Task: estimate the HSE06 hybrid DFT result for tetragonal ordered CdTe0.25Se0.75 in I-42m.
Answer: computed smallest direct band-gap energy E_g,dir 1.46 eV and computed fundamental gap including spin–orbit effects 1.28 eV

Q: What does HSE06+D3 give for tetragonal SnCdNa2S4 in I-4?
A: The computed smallest direct band-gap energy E_g,dir is 3.08 eV, the computed fundamental gap including spin–orbit effects is 3.08 eV, the volumetric mass density is 3.35 g cm⁻³ and the E_hull (compound itself excluded from the hull) is 65 meV per atom.

Task: estimate the HSE06 hybrid DFT result for tetragonal ordered BeTe0.6Se0.4 in I-4m2.
Answer: computed smallest direct band-gap energy E_g,dir 2.71 eV and computed fundamental gap including spin–orbit effects 2.36 eV

Q: What does HSE06 hybrid DFT give for Sr2V3O9 in Cc?
A: The computed smallest direct band-gap energy E_g,dir is 3.15 eV and the computed fundamental gap including spin–orbit effects is 3.13 eV.